Calculated properties

Ta3NbW8 in P3m1, neutral Nb-on-Ta antisite (next to 8 W), 36-atom cell / r²SCAN / mean outward shift of the defect site's first shell of neighbours: -0.003 Å / largest shift of a host atom: 0.006 Å
CdZn3S2Se2 in R3m, rhombohedral, neutral cadmium vacancy, 32-atom host supercell / r²SCAN / mean outward shift of the defect site's first shell of neighbours: -0.151 Å / largest shift of a host atom: 0.166 Å
Zr3Ti3GeSi2 in P31m, trigonal, neutral titanium vacancy, 27-atom host supercell / r²SCAN / mean outward shift of the defect site's first shell of neighbours: -0.017 Å / largest shift of a host atom: 0.178 Å
WTi2VO8 in Cmmm, orthorhombic, neutral tungsten-on-titanium antisite, 24-atom host supercell / r²SCAN (remark: not the ground state) / mean outward shift of the defect site's first shell of neighbours: -0.004 Å / largest shift of a host atom: 0.067 Å